## Ti2MgC (space group P6_3/mmc, hexagonal)
HSE06 results
DOS near EF (about ±0.2 eV): 0.452 states/eV per atom

## GaIn2Mg3Ca3, (10-10)-oriented slab, about 14 Å thick (on the ordered crystal's own axes), with Li for the outermost Ca
WC results
remark: doubtful
DOS near EF (about ±0.2 eV): 0.481 states/eV per atom

## NbCoGe2 (space group P4/nmm, tetragonal), (100) surface plane, 9.2 Å film
PBEsol results
DOS near EF (about ±0.2 eV): 0.654 states/eV per atom

## Ta2TiHfGe2 (space group I4mm, tetragonal), (100) surface plane, 3.8 Å film
mBEEF results
DOS near EF (about ±0.2 eV): 1.257 states/eV per atom

## InCoIrSc (space group F-43m, cubic), (110) surface plane, 8.9 Å film
HSE06 results
DOS near EF (about ±0.2 eV): 0.507 states/eV per atom

## ZnAg2Sr (space group R-3m, rhombohedral), (11-20) surface plane, 9.1 Å film
HSE06 results
DOS near EF (about ±0.2 eV): 0.329 states/eV per atom

## PdYMg2 (space group Cmcm, orthorhombic)
PBEsol results
DOS near EF (about ±0.2 eV): 0.583 states/eV per atom
VRH shear modulus G: 29.20 GPa
E_VRH: 76.20 GPa
isotropic Poisson ratio (VRH): 0.305
longitudinal sound velocity vl (polycrystalline): 4.697 km s⁻¹
transverse elastic wave velocity in the polycrystal: 2.489 km s⁻¹

## WTi2 (space group P2_1/m, monoclinic), (010) surface plane, 4.5 Å film
HSE06 results
DOS near EF (about ±0.2 eV): 1.042 states/eV per atom

## Ag3SiTe4 (space group I-42m, tetragonal), (100) surface plane, 15.4 Å film
r2SCAN+D3(BJ)-ATM results
DOS near EF (about ±0.2 eV): 0.389 states/eV per atom

## Zn3CaGe2 (space group C2/m, monoclinic), (100) surface plane, 21.5 Å film
HSE06 results
DOS near EF (about ±0.2 eV): 0.204 states/eV per atom

## gadolinium phosphide (space group Fm-3m, cubic), (001) surface plane, 11.3 Å film
LDA (VWN) results
DOS near EF (about ±0.2 eV): 0.095 states/eV per atom
largest single-site spin moment (m_max): 6.951 Bohr magnetons

## SnNiBaGe2 (space group I4mm, tetragonal), (100) surface plane, 9.1 Å film
r²SCAN results
remark: doubtful
DOS near EF (about ±0.2 eV): 0.411 states/eV per atom